Calculated properties

crystal & symmetry & system & theory & result \\
\hline
orthorhombic SrRhNi & Imma, orthorhombic & cell parameters taken from CaRhNi & HSE06 hybrid DFT & mean density of states in a window of roughly ±0.2 eV centred on E$_F$ 0.447 states/eV per atom \\
Ti2Ag & I4/mmm & -1% uniaxial strain along [001] & r2SCAN meta-GGA & mean density of states in a window of roughly ±0.2 eV centred on E$_F$ 0.546 states/eV per atom; average Fermi velocity 3.863 10⁵ m/s; total energy per atom referenced to zero strain 0.104 meV per atom; axial stress under uniaxial loading (tensile positive) -0.551 GPa \\
orthorhombic Sc$_2$Pd$_2$CuAu & Amm2, orthorhombic & - & DFT (PBEsol) & mean density of states in a window of roughly ±0.2 eV centred on E$_F$ 0.600 states/eV per atom \\
trigonal BaSi$_2$ & P-3m1, trigonal & uniaxial strain ε = +1.2% along [0001] & rSCAN & mean density of states in a window of roughly ±0.2 eV centred on E$_F$ 0.270 states/eV per atom; average Fermi velocity 5.668 10⁵ m/s \\
cubic TiNbVW & F-43m, cubic & under 4.5 GPa & r2SCAN meta-GGA & mean density of states in a window of roughly ±0.2 eV centred on E$_F$ 1.567 states/eV per atom; average Fermi velocity 3.960 10⁵ m/s \\
YW2Si2C & P4/mmm & - & SCAN+rVV10 & mean density of states in a window of roughly ±0.2 eV centred on E$_F$ 0.366 states/eV per atom \\
cubic YbCo$_2$ & Fd-3m, cubic & - & r2SCAN meta-GGA & mean density of states in a window of roughly ±0.2 eV centred on E$_F$ 1.422 states/eV per atom; spin polarization near E$_F$ -81.09 %; max. atomic spin moment m$_s$ 1.726 μB \\
tetragonal NbCoGa$_2$ & P4/mmm, tetragonal & uniaxial strain ε = -3% along [100] & r2SCAN+rVV10 & mean density of states in a window of roughly ±0.2 eV centred on E$_F$ 0.408 states/eV per atom; average Fermi velocity 4.792 10⁵ m/s; spin polarization near E$_F$ -0.32 %; max. atomic spin moment m$_s$ 0.791 μB \\